Within r2SCAN, MgCrO4 [C2/m] is found to have a specific heat cv at 298 K of 0.756 J/(g K).